Q: What does r2SCAN+rVV10 give for a single Bi adatom on bare AlN(10-10) (remark: this method missed its lab check on metal adatoms)?
A: The adatom binding energy relative to the free atom (negative = bound) is -2.023 eV.